gas-phase dissociative electron attachment e⁻ + SnH3(iPr) → SnH2(iPr)⁻ + H
functional: PBE0-D3(BJ)//ωB97X-D3(BJ)
remark: not checked against measurements
thermochemical threshold at 0 K: 1.36 eV

amorphous SiO2 surface with Si-CH3 species at an areal density of 4.1 nm⁻², Cl atom (bonded to Si of the surface) of reacted SiCl4 (split into Cl3Si (on O) and Cl (on Si)), 0.69 nm⁻² coverage
functional: r2SCAN ΔSCF on r2SCAN+rVV10 geometries
remark: not checked against measurements; one small patch, and a learned potential made the glass; other products may be lower
Cl 2p3/2 XPS chemical shift referenced to the Cl atom bonded to Si in the free SiCl4 molecule: -1.51 eV
initial-state term of ΔEB(Cl 2p3/2) relative to Cl attached to Si in SiCl4 gas: -0.92 eV
electronic relaxation part of the chlorine 2p3/2 XPS shift, referenced to Cl attached to Si in SiCl4 vapour: -0.59 eV

antiparallel bilayer of ZrS2 on H-MoTe2 in AbA CbA stacking, sites labeled bottom to top, uppercase for anions and lowercase for cations, strained to the same lattice parameter
functional: r2SCAN+rVV10
remark: not checked against measurements; rough, as the gap is nearly or fully closed
absolute K-point VBM position (referenced to the vacuum above): -5.447 eV
projected weight of the highest-energy valence band state on layer 1 from the bottom: 100 %
projected weight of the highest-energy valence band state on layer 2 from the bottom: 0.00 %
M-valley conduction band edge Ec relative to the vacuum level on the upper side: -5.406 eV
CBM weight on layer 1 from the bottom: 4 %
CBM weight on layer 2 from the bottom: 96 %

CuAl(110) (C2/m, #12), outer planes as cut: Al/Cu/Cu/Cu at depths of 0.0/0.2/0.6/1.0 Å, axes: 12.1 × 4.1 × 6.9 Å
functional: optB88-vdW//rev-vdW-DF2
remark: not checked against measurements
work function Φ: 4.60 eV